Q: What does r2SCAN give for ordered In$_{0.125}$Ga$_{0.875}$Sb in No. 216?
A: The density is 5.528 g/cm3, the mean nearest-neighbour distance is 2.667 Å, the lattice parameter a is 12.37 Å, the avg. distance from In to its 4 NNs is 2.770 Å and the avg. distance from Ga to its 4 NNs is 2.667 Å.

Task: estimate the r2SCAN result for CaIrSn in P4/nmm.
Answer: density 8.408 g/cm3, mean nearest-neighbour distance 2.823 Å, lattice parameter a 4.425 Å, c lattice constant 7.081 Å and ⟨d⟩ from the Ir site to its 4 NNs 2.687 Å